Computed values

When Ge4Mo3Si4V in Imm2, orthorhombic (-1.2% biaxial strain parallel to (001)) is calculated with SevenNet-0 (machine-learned potential), the volume per atom is 14.1 A^3/atom.
When trigonal Te (uniaxial strain ε = -1.5% along [11-20]) is calculated with PBE+rVV10L, the E_strain is 0.675 meV per atom and the applied uniaxial stress (σ > 0 for tension) is -0.425 GPa.
When fluorite-type H2Lu (+1% equibiaxial strain in (111), other strain components zero) is calculated with DFT (PBE), the min. optical phonon freq. at Γ (imag. as negative) is 921.1 cm⁻¹.
When MnO9P2Zn3 in C2/m, monoclinic is calculated with PBE+U, the volume per atom is 11.9 A^3/atom.
We ran DFT (PBE) on Fe3GeS4O in P-6m2 (-1.2% biaxial strain in the (0001) plane) and found that its a-axis lattice constant is 6.954 Å, its c lattice constant is 3.628 Å, its mass per unit volume is 4.202 g/cm³, its mean nearest-neighbour distance is 2.253 Å, its distance from sulfur to the closest atom in its first coordination shell is 2.272 Å and its longest center-to-vertex distance in the S coordination polyhedron is 2.462 Å.
When Au4PbSnP4 in Amm2 (-0.75% biaxial strain in the (001) plane) is calculated with DFT (PBE) (remark: doubtful), the total density of states (TDOS) at EF is 0.337 states/eV per atom.
When BN2Sc in P4/mmm, tetragonal is calculated with DFT (PBE), the min. optical phonon freq. at Γ (imag. as negative) is -741.1 cm⁻¹.
When a sheet of Sn4SSe7 is calculated with HSE06 hybrid DFT, the computed direct gap Eg,dir is 1.538 eV.